DFT results

| Crystal | Symmetry | System | Theory | WGP extinction ratio at 248 nm [dB] | WGP transmission T (λ = 248 nm) [%] |
|---|---|---|---|---|---|
| Sr6Ca2MgTe9 | P-3m1 | - | Meep, on r2SCAN with the gap of HSE06 | 52.7 | 42 |
| La2SrSe2S2 | Fdd2 | - | Meep, on r2SCAN with the gap of HSE06 | 55.9 | 40 |
| Mg2SnTe4 | I-4 | - | Meep, on r2SCAN+rVV10 with the gap of HSE06 | 46.9 | 40 |
| MoTiLi2O6 | R3 | gap: HSE06, wavelength: 248, period: 100, width: 30, height: 150 | Meep, on r2SCAN with the gap of HSE06 | 41.6 | 36 |
| TiTa2B3 | Cmcm | - | Meep, on r2SCAN+D4 | 34.8 | 45 |
| orthorhombic lanthanum titanium trioxide | Pnma | - | Meep, on r2SCAN+U with the gap of HSE06 | 2.0 | 93 |
| Mg4Ru3OsB16 | Pm | - | Meep, on r2SCAN | 37.4 | 43 |
| NbV3O8 | Cm | - | Meep, on r2SCAN+U with the gap of HSE06 | 12.0 | 66 |
| Lu3Pb2Li3Te8 | P2/m | - | Meep, on r2SCAN+rVV10 with the gap of HSE06 | 34.8 | 44 |
| Sn2Au7Ca3Ge2 | Imm2 | - | Meep, on r2SCAN | 19.1 | 42 |
| MgCs2Te2 | Ibam | - | Meep, on r2SCAN+rVV10 with the gap of HSE06 | 38.9 | 42 |
| TaKN2 | I-42d | gap: G0W0, wavelength: 248, period: 100, width: 30, height: 130 | Meep, on r2SCAN with the gap of G0W0 from r2SCAN | 40.5 | 46 |